* NdOCl (P4/nmm), N on O's site: r2SCAN with HSE06 band edges N$_{unpaired}$ (q = +3) 0.00, N$_{unpaired}$ (q = +2) 1, N$_{unpaired}$ (q = 0) 1, N$_{unpaired}$ (q = -1) 0.00